First-principles data

formula & case & functional & remark & O 1s XPS binding energy shift vs. the mean over O atoms in the defect-free film [eV] \\
\hline
InGaZnO$_{4}$ (amorphous, low density, 5.53 g/cm³) & O atom (neighbours Ga at 1.85 Å (which has 3 O), Zn at 1.94 Å (4 O), In at 2.12 Å (6 O); 2.89 Å from the defect) at an O vacancy (charge 0; the missing O was bonded to 1 In, 1 Ga and 1 Zn; nearest metals Ga at 1.6 Å, In at 1.8 Å, Zn at 1.9 Å, Zn at 3.1 Å and Zn at 3.1 Å) & r2SCAN ΔSCF & not checked against measurements; a learned potential made the glass; includes a lasting rearrangement of the glass & -0.38 \\